First-principles data

- reaction Ru(chd)* → Ru* + chd* on Al/Ru-terminated RuAl(110), chd: 1,3-cyclohexadiene: r2SCAN+rVV10//rev-vdW-DF2 (remark: the same calculation in rev-vdW-DF2 missed its lab check; the slab's lower magnetic state isn't used) transition-state energy relative to the adsorbed reactant 0.98 eV
- surface reaction CHCHCCHCHCHCC_ads → CHCHCCCHCHCC_ads + H_ads on single-crystal Rh(100): optB88-vdW//rev-vdW-DF2 (remark: the same calculation in rev-vdW-DF2 missed its lab check; a much lower path may exist) transition-state energy relative to the adsorbed reactant 1.19 eV
- reaction Al(dmap)(CH3)* → Al(CH3)* + dmap* on Al-terminated Ni2Al3(10-11), dmap: 1-dimethylamino-2-propoxide: rev-vdW-DF2 (remark: this method missed its lab check; DFT didn't follow the whole path) transition-state energy relative to the adsorbed reactant 0.94 eV
- reaction Hf(CH3O)(MeCp)2(CH3)(NH)* → Hf(CH3O)(MeCp)2(CH3)* + NH* on Hf/N-terminated HfN(100): r2SCAN+rVV10//rev-vdW-DF2 (remark: the same calculation in rev-vdW-DF2 missed its lab check) transition-state energy relative to the adsorbed reactant 1.71 eV
- reaction MoO2(acac)2* → MoO(acac)2* + O* on Mo(110) precovered with 4.6 NH per nm², 1.75 nm² cell, acac: acetylacetonate: r2SCAN+rVV10//rev-vdW-DF2 (remark: the same calculation in rev-vdW-DF2 missed its lab check on clean surfaces' barriers; the barrier may be too high, as the path starts above the reactants' lowest state; the layer rearranges into a higher form than its reference, and a lower one may exist) transition-state energy relative to the adsorbed reactant 0.69 eV, energy of the activated complex relative to the reactant in the gas phase -5.46 eV
- surface reaction CH3C(CH2)NH2* → CH3C(CH)NH2* + H* over θ-CuAl2(101) (Al/Cu termination): rev-vdW-DF2 (remark: this method missed its lab check) transition-state energy relative to the adsorbed reactant 1.15 eV, energy of the activated complex relative to the reactant in the gas phase 0.18 eV
- Ru(0001) surface step CH3CH2I(a) → CH2CH2I(a) + H(a) (1.9 MeCp/nm² preadsorbed), in-plane cell area 1.59 nm²: rev-vdW-DF2 (remark: this method missed its lab check on clean surfaces' barriers; the saddle is mainly another motion than the bond's breaking; further bonds break past the saddle; the top lies below the separated reactants or products) transition-state energy relative to the adsorbed reactant 0.06 eV
- reaction AlH3(N(CH3)3)* → AlH2(N(CH3)3)* + H* on Al-terminated Al3Ti(110) precovered with 3.6 N(CH3)2 per nm², in-plane cell area 1.4 nm²: r2SCAN+rVV10//rev-vdW-DF2 (remark: the same calculation in rev-vdW-DF2 missed its lab check on clean surfaces' barriers; an adsorbed state may be short-lived; it may split as it lands; the layer rearranges into a higher form than its reference, and a lower one may exist) transition-state energy relative to the adsorbed reactant 0.26 eV
- the reaction SiH3CH3* → SiH2CH3* + H* on Co/Si-terminated CoSi(100) precovered with 13.7 Si per nm², 1.17 nm² cell: rev-vdW-DF2 (remark: this method missed its lab check on clean surfaces' barriers) transition-state energy relative to the adsorbed reactant 0.61 eV, reverse activation barrier from the separately adsorbed products 1.61 eV, energy of the activated complex relative to the reactant in the gas phase 0.27 eV
- the reaction Ta((CH3)3CN)(N(CH3)2)2(NH2)* → Ta((CH3)3CN)(N(CH3)2)(NH2)* + N(CH3)2* on N-terminated ε-TaN(10-11): rev-vdW-DF2 (remark: this method missed its lab check) transition-state energy relative to the adsorbed reactant 0.42 eV
- the reaction Al(Me-amd)Cl* → AlCl* + Me-amd* on Al-terminated NiAl(100), Me-amd: N,N'-dimethylacetamidinate: rev-vdW-DF2 (remark: this method missed its lab check) transition-state energy relative to the adsorbed reactant 0.66 eV
- reaction Al(CH3)F2* → AlF2* + CH3* on Al-terminated D0₂₃-ZrAl3(110): RPBE//rev-vdW-DF2 transition-state energy relative to the adsorbed reactant 0.44 eV, energy of the activated complex relative to the reactant in the gas phase -0.92 eV
- the reaction Ir(CH2CHCH2)(CO)3* → Ir(CH2CHCH)(CO)3* + H* on Ir(211) precovered with 2.2 CH2CHCH2 per nm², 1.82 nm² cell: RPBE//rev-vdW-DF2 (remark: it may split as it lands) transition-state energy relative to the adsorbed reactant 0.56 eV
- reaction HCl* → Cl* + H* on Al/Cu-terminated η2-CuAl(001) (axes b < c < a): rev-vdW-DF2 (remark: this method missed its lab check) transition-state energy relative to the adsorbed reactant 0.04 eV, energy of the activated complex relative to the reactant in the gas phase -0.29 eV
- Mo(C6H6)2* → Mo(C6H6)* + C6H6* on silicon-terminated tetragonal MoSi2(112) with 4.8 preadsorbed H/nm², in-plane cell area 1.65 nm²: rev-vdW-DF2 (remark: this method missed its lab check on clean surfaces' barriers; the path may rise further; only an estimate, as no saddle converged) transition-state energy relative to the adsorbed reactant 1.95 eV, energy of the activated complex relative to the reactant in the gas phase 0.85 eV
- reaction Ti(N(CH3)2)3(Cp)* → Ti(N(CH3)2)2(Cp)* + N(CH3)2* on Si-terminated C54-TiSi2(111) precovered with 7.7 CH3 per nm², in-plane cell area 1.82 nm²: r2SCAN+rVV10//rev-vdW-DF2 (remark: the same calculation in rev-vdW-DF2 missed its lab check on clean surfaces' barriers; the surface itself rearranges; an adsorbed state may be short-lived; the barrier may be too high, as the path starts above the reactants' lowest state; the layer rearranges into a higher form than its reference, and a lower one may exist) transition-state energy relative to the adsorbed reactant 2.08 eV